DFT results

| crystal | symmetry | case | measured | theory | result |
|---|---|---|---|---|---|
| potassium lanthanum indium chloride KLaIn2Cl6 | R3 | Se(Cl) (site 2 of 2), 1-in-18 replacement | - | GGA-PBEsol | a-axis length 7.632 Å; unit-cell edge length c 19.83 Å; average distance from the impurity site to the 4 nearest atoms 2.951 Å; relative variation of the volume per atom -0.846 % |
| Ba4GeTeI2 | P2/m | - | - | r2SCAN meta-GGA | a-axis length 8.686 Å; b-axis length 4.979 Å; unit-cell edge length c 8.784 Å; calculated density 4.641 g/cm3; ⟨dNN⟩ 3.404 Å; ∠(a, c) of the conventional cell 109.1 ° |
| CdPtRh2O6 | Cmmm | - | - | r2SCAN meta-GGA | a-axis length 7.155 Å; b-axis length 10.28 Å; unit-cell edge length c 3.110 Å |
| OsO2Cl2 | I4/mmm | - | - | r2SCAN+D3(BJ) | a-axis length 3.692 Å; unit-cell edge length c 14.08 Å; calculated density 5.071 g/cm3; ⟨dNN⟩ 2.035 Å; mean interlayer spacing ⟨d⟩ 7.041 Å |
| HfNb3Mo2N6 | P3m1 | O substituting for N (site 5 of 6), 16.7% O | - | r2SCAN meta-GGA | a-axis length 2.962 Å; unit-cell edge length c 17.29 Å; relative variation of the volume per atom 3.394 % |
| BeZnSi2P4 | I-4 | - | - | r2SCAN meta-GGA | a-axis length 5.243 Å; unit-cell edge length c 10.34 Å |
| Sc-Ag-Al compound Sc2AgAl2 | P4/mbm | Au(Ag), 1-in-6 replacement | - | r2SCAN meta-GGA | a-axis length 6.707 Å; unit-cell edge length c 4.341 Å; average distance from the impurity site to the 4 nearest atoms 2.593 Å; relative variation of the volume per atom -0.420 % |
| YbVO4 | I41/amd | - | a = 7.02, c = 6.23 Å (ZrSiO4 type) | GGA-PBEsol | a-axis length 6.995 Å; unit-cell edge length c 6.171 Å; calculated density 6.335 g/cm3; ⟨dNN⟩ 1.795 Å; closest atom–atom distance 1.708 Å |
| stannite Cu2CdSnSe4 | I-42m | Cr(Sn), 1-in-4 replacement | - | r2SCAN meta-GGA | a-axis length 5.824 Å; unit-cell edge length c 11.35 Å; average distance from the impurity site to the 4 nearest atoms 2.398 Å; relative variation of the volume per atom -2.025 % |
| Au4Sn2Sb | P21/m | Ga substituting for Au (7-fold site), 1 in 16 | - | r2SCAN meta-GGA | a-axis length 6.475 Å; b-axis length 5.695 Å; unit-cell edge length c 8.687 Å; average distance from the impurity site to the 7 nearest atoms 2.873 Å; relative variation of the volume per atom -0.003 % |
| AlB2PAs2 | Imm2 | Si(As), 1-in-18 replacement | - | r2SCAN meta-GGA | a-axis length 3.499 Å; b-axis length 10.57 Å; unit-cell edge length c 5.103 Å; average distance from the impurity site to the 3 nearest atoms 2.069 Å; relative variation of the volume per atom -0.323 % |
| anatase TiO2 | - | Pd(Ti), dopant: Pd, 5.56% | - | HSE06 hybrid DFT | a-axis length 3.772 Å; unit-cell edge length c 9.548 Å; average distance from the impurity site to the 6 nearest atoms 1.967 Å; relative variation of the volume per atom 0.202 % |
| V2Pt2S3Se5 | P1 | Sb(V) (next to 3 S and 3 Se), 1-in-4 replacement | - | r2SCAN+rVV10 | a-axis length 3.605 Å; b-axis length 6.048 Å; unit-cell edge length c 12.19 Å; average distance from the impurity site to the 6 nearest atoms 2.566 Å; relative variation of the volume per atom 5.172 % |
| Ag-Cu compound Ag5Cu3 | R-3m | Mg(Ag) (site 2 of 3), 1-in-20 replacement | - | r2SCAN meta-GGA | a-axis length 2.816 Å; unit-cell edge length c 53.34 Å; average distance from the impurity site to the 12 nearest atoms 2.866 Å; relative variation of the volume per atom 0.071 % |
| Zr-Co-Cu compound ZrCo4Cu | F-43m | - | - | r2SCAN meta-GGA | a-axis length 6.735 Å |
| gold indium antimonide Au5In6Sb4 | P1 | - | - | GGA-PBEsol | a-axis length 4.660 Å; b-axis length 8.079 Å; unit-cell edge length c 10.53 Å |